Calculated properties

Calculations on WTaO5 (space group C2/c) with r²SCAN+U yield a computed bandgap of 1.71 eV.